DFT results

Crystal & Space group & System & Theory & Remark & Result \\
\hline
Co3N & P6322 & Sb substituting for Co, 1 in 18 & mBEEF & doubtful & density of states within about 0.4 eV of the Fermi level 0.582 states/eV per atom; spin polarisation near the Fermi level -16.42 %; net spin moment of the cell 16.37 μB; largest spin moment on one atom 1.537 μB \\
Ga3 Ge1 Sr4 & Pmm2 & Ca-on-Sr substitution (next to 5 Ga and 2 Ge), site fraction 1/16 & DFT (PBEsol) & - & density of states within about 0.4 eV of the Fermi level 0.679 states/eV per atom \\
Ba1 Co1 Si2 & Pmmn & - & DFT (PBEsol) & - & density of states within about 0.4 eV of the Fermi level 0.542 states/eV per atom \\
Ca1 Si3 & I4/mmm & As-on-Si substitution (site 2 of 2), site fraction 1/48 & DFT (PBEsol) & - & density of states within about 0.4 eV of the Fermi level 0.346 states/eV per atom \\
Al2 N1 Sc6 & Fm$\bar{3}$m & Ga-on-Al substitution, site fraction 1/8 & DFT-LDA & - & density of states within about 0.4 eV of the Fermi level 0.828 states/eV per atom \\
Ti2MnIr2CoAl2 & P-4m2 & Fe substituting for Mn, 1 in 4 & BEEF-vdW & doubtful & density of states within about 0.4 eV of the Fermi level 0.397 states/eV per atom; spin polarisation near the Fermi level 48.68 %; net spin moment of the cell 1.1 μB; largest spin moment on one atom 0.699 μB \\
Al3 Cu1 Si2 Y3 & P31m & Sn-on-Al substitution, site fraction 1/9 & DFT-LDA & - & density of states within about 0.4 eV of the Fermi level 0.395 states/eV per atom \\
NbCo2Ga & Fm-3m & - & r2SCAN meta-GGA & - & density of states within about 0.4 eV of the Fermi level 0.254 states/eV per atom; spin polarisation near the Fermi level 76.22 %; largest spin moment on one atom 1.166 μB \\
Ga1 N2 Sn1 Zr4 & P$\bar{6}$m2 & - & DFT (PBEsol) & - & density of states within about 0.4 eV of the Fermi level 0.407 states/eV per atom \\
Ag7 Ga2 Mg3 & I4/mmm & neutral missing Ga atom, calculated in a cell of 24 atoms & DFT (PBEsol) & - & density of states within about 0.4 eV of the Fermi level 0.283 states/eV per atom \\
Sr2Pt4Ga3Bi & C222 & Sn substituting for Ga (4-fold site), 1 in 9 & OFR2 & - & density of states within about 0.4 eV of the Fermi level 0.426 states/eV per atom \\
W2N3 & P63/mmc & As substituting for N (3-fold site), 1 in 24 & r2SCAN meta-GGA & - & density of states within about 0.4 eV of the Fermi level 0.300 states/eV per atom \\